{"formula": "ordered NaBa0.5Sr0.5As", "sg": "#115", "xc": "HSE06", "formation energy referenced to the F-43m phases of NaSrAs and NaBaAs [meV/atom]": 5.908}